First-principles data

WSi<sub>2</sub> (I4/mmm), beryllium-on-silicon substitution by RPBE on r2SCAN geometries (remark: not checked against measurements; may not be converged with the cell's size) => Be impurity formation energy, referenced to bulk Be and bulk Si 0.14 eV